CaSbTe$_2$ (#123) was studied in r2SCAN+rVV10, for the best-conducting or the mean polarisation, where its energy of the lowest plasmon for the best-conducting or the mean polarisation equals 14.93 eV.
Within PBEsol, for the best-conducting or the mean polarisation, Ga$_4$AuMg (#140) (wavelength: 633, thickness: 10) is found to have an energy of the lowest plasmon for the best-conducting or the mean polarisation of 13.60 eV.
Within r2SCAN, for the best-conducting or the mean polarisation, PdBaP (#187) (wavelength: 633, thickness: 10) is found to have an energy of the lowest plasmon for the best-conducting or the mean polarisation of 3.05 eV and a photon energy at which transitions between bands give an ε2 of 1 for the best-conducting or the mean polarisation of 0.56 eV.
Cu2GeTe3 (Imm2) was studied in r2SCAN, for the best-conducting or the mean polarisation, where its energy of the lowest plasmon for the best-conducting or the mean polarisation equals 16.23 eV.